First-principles data

Within DFT (r2SCAN), NaMgZnBeScSe5 (Pm) is found to have an average volume per atom of 21 Å³ per atom. Ba2CeOsO6 (Fm-3m) was studied in DFT (r2SCAN), where its average volume per atom equals 15 Å³ per atom.